Calculated properties

crystal & system & theory & lattice parameter along the a axis [Å] & unit cell dimension c [Å] & avg. dopant–NN distance (6 neighbors) [Å] & relative change in volume per atom [%] \\
\hline
WC-type MoN & point defect Sc(Mo), x_Sc = 5.56% & DFT (r2SCAN) & 2.870 & 2.836 & 2.211 & 0.374 \\